First-principles data

## MoSBr (space group F-43m)
DFT (PBE) results
cell length a: 10.06 Å

## GaIn3Se3S (space group No. 8), sheet, 2-layer
DFT-LDA results
remark: doubtful
E_vac − E_CBM: 4.92 eV

## MoP (space group P3m1), neutral P-on-Mo antisite, under +2.4% of biaxial strain in the (0001) plane, 36-atom cell
DFT (PBEsol) results
average outward movement of the atoms coordinating the defect site: 0.027 Å
greatest distance moved by any host atom: 0.070 Å

## (10-10)-oriented TaN surface (space group No. 189), thickness t = 6.0 Å
DFT (PBE) results
mean nearest-neighbour distance: 1.984 Å
height difference between the highest and lowest nuclei in the film: 4.566 Å
smallest interatomic separation: 1.925 Å

## AlSc2N3 (space group No. 63)
PET-OMat-S (machine-learned potential) results
remark: without LO-TO splitting
top zone-centre optical mode: 646 cm⁻¹

## chalcopyrite MgSiN2, Sb substitutional on Mg, 1-in-10 replacement
r2SCAN meta-GGA results
cell length a: 4.653 Å
unit-cell parameter c: 8.004 Å
average distance from the impurity site to the 4 nearest atoms: 2.337 Å
lattice volume change on a per-atom basis: 2.758 %

## (110)-oriented In2Si2O7 surface (space group No. 12), thickness t = 10.4 Å
PW91 results
E_vac − E_CBM: 5.00 eV

## HfSe2, sheet
DFT-LDA results
IP: 5.78 eV

## Si7C3Ge4 (space group No. 160)
GFN1-xTB (tight binding) results
density of states N(E) averaged over approximately E_F ± 0.4 eV: 0.100 states/eV per atom

## Ru2CoPtAl4 (space group P4/mmm), (110) surface, 8.4 Å film
DFT (PBEsol) results
γ_surf: 2.21 J m-2

## Nb4Ta2CN2 (space group No. 5), Pb substitutional on Nb (site 1 of 2), 8.33% Pb-doped
DFT (PBE) results
density of states N(E) averaged over approximately E_F ± 0.4 eV: 0.428 states/eV per atom

## WNbCSi (space group No. 25)
DFT (PBEsol) results
cell length a: 2.844 Å
lattice constant b: 2.864 Å
unit-cell parameter c: 6.578 Å